According to r²SCAN ΔSCF on r²SCAN+rVV10 geometries, a P atom (bonded to 3 H, and to Zr of the surface) of intact adsorbed PH3 on hydroxylated m-ZrO$_{2}$(-111) slab with 4.5 bridge-bonded OH per nm² of surface (surface coverage 0.75 nm⁻²) (remark: its lab check passed, but had no case like this) has a core-level P 2p3/2 binding energy (from the vacuum level of the adsorbate-free surface, calibrated to one measured line) of 136.18 eV.